{"compound": "Mo4HgPb", "space_group": "C2/m", "system": "at 3 GPa", "method": "DFT-PBEsol", "unit cell dimension a [angstrom]": 9.927, "unit-cell edge length b [angstrom]": 3.306, "c [angstrom]": 6.576, "volumetric mass density [g/cm^3]": 12.91, "average nearest-neighbor distance ⟨dNN⟩ [angstrom]": 2.723, "shortest center-to-vertex distance in the Hg coordination polyhedron [angstrom]": 2.888}
{"compound": "In2GaAlAs4", "space_group": "Pm", "system": "+3% biaxial strain in the (100) plane", "method": "DFT-PBE", "unit cell dimension a [angstrom]": 6.844, "unit-cell edge length b [angstrom]": 4.334, "c [angstrom]": 7.491, "volumetric mass density [g/cm^3]": 4.678, "average nearest-neighbor distance ⟨dNN⟩ [angstrom]": 2.565, "shortest center-to-vertex distance in the Al coordination polyhedron [angstrom]": 2.491}
{"compound": "Mo3ReS4Se4", "space_group": "P-6m2", "method": "PBE+D3(BJ)", "unit cell dimension a [angstrom]": 3.228, "c [angstrom]": 24.54, "volumetric mass density [g/cm^3]": 6.884, "average nearest-neighbor distance ⟨dNN⟩ [angstrom]": 2.451, "shortest center-to-vertex distance in the S coordination polyhedron [angstrom]": 2.390, "largest S–ligand distance in the first coordination shell [angstrom]": 2.410}
{"compound": "YScSi2O7", "space_group": "C2", "system": "C2 order with 100% unlike pairs", "method": "DFT-PBEsol", "unit cell dimension a [angstrom]": 6.689, "unit-cell edge length b [angstrom]": 8.673, "c [angstrom]": 4.696, "volumetric mass density [g/cm^3]": 3.759, "average nearest-neighbor distance ⟨dNN⟩ [angstrom]": 1.731}
{"compound": "WMoS3Se", "space_group": "P3m1", "system": "+0.5% biaxial strain in the (0001) plane", "method": "PBE+D3(BJ)", "unit cell dimension a [angstrom]": 3.197, "c [angstrom]": 12.25, "volumetric mass density [g/cm^3]": 6.967, "average nearest-neighbor distance ⟨dNN⟩ [angstrom]": 2.429, "shortest center-to-vertex distance in the S coordination polyhedron [angstrom]": 2.400, "largest S–ligand distance in the first coordination shell [angstrom]": 2.417}
{"compound": "MoMnPb2Sn2", "space_group": "C222", "method": "DFT-PBE", "unit cell dimension a [angstrom]": 5.756, "unit-cell edge length b [angstrom]": 9.960, "c [angstrom]": 13.95}
{"compound": "ScGaN2", "space_group": "P4/mmm", "method": "DFT-PBEsol", "unit cell dimension a [angstrom]": 3.082, "c [angstrom]": 4.390, "volumetric mass density [g/cm^3]": 5.682, "average nearest-neighbor distance ⟨dNN⟩ [angstrom]": 2.179}
{"compound": "CuCrHfSe4", "space_group": "P2/m", "system": "+1% uniaxial strain along [001]", "method": "DFT-PBEsol", "unit cell dimension a [angstrom]": 6.205, "unit-cell edge length b [angstrom]": 3.667, "c [angstrom]": 12.03, "volumetric mass density [g/cm^3]": 7.397, "average nearest-neighbor distance ⟨dNN⟩ [angstrom]": 2.535, "shortest center-to-vertex distance in the Cu coordination polyhedron [angstrom]": 2.479}
{"compound": "WMoCuAl5", "space_group": "P4/mmm", "method": "DFT-PBE", "unit cell dimension a [angstrom]": 3.778, "c [angstrom]": 8.291, "volumetric mass density [g/cm^3]": 6.710, "average nearest-neighbor distance ⟨dNN⟩ [angstrom]": 2.672, "shortest center-to-vertex distance in the W coordination polyhedron [angstrom]": 2.672, "largest W–ligand distance in the first coordination shell [angstrom]": 2.735}
{"compound": "TaWAs2", "space_group": "Pmm2", "method": "DFT-PBEsol", "unit cell dimension a [angstrom]": 3.348, "unit-cell edge length b [angstrom]": 3.397, "c [angstrom]": 5.799, "volumetric mass density [g/cm^3]": 12.96, "average nearest-neighbor distance ⟨dNN⟩ [angstrom]": 2.568, "shortest center-to-vertex distance in the Ta coordination polyhedron [angstrom]": 2.583}
{"compound": "HfZr5N6", "space_group": "C2/m", "system": "+0.5% uniaxial strain along [001]", "method": "DFT-PBE", "unit cell dimension a [angstrom]": 5.599, "unit-cell edge length b [angstrom]": 9.707, "c [angstrom]": 5.633, "volumetric mass density [g/cm^3]": 8.270, "average nearest-neighbor distance ⟨dNN⟩ [angstrom]": 2.276, "shortest center-to-vertex distance in the N coordination polyhedron [angstrom]": 2.264}
{"compound": "Ni4GeSi3", "space_group": "R3", "system": "-1.2% biaxial strain in the (0001) plane", "method": "DFT-PBE", "unit cell dimension a [angstrom]": 6.357, "c [angstrom]": 8.123, "volumetric mass density [g/cm^3]": 6.864, "average nearest-neighbor distance ⟨dNN⟩ [angstrom]": 2.375, "shortest center-to-vertex distance in the Ge coordination polyhedron [angstrom]": 2.477, "largest Ge–ligand distance in the first coordination shell [angstrom]": 2.481}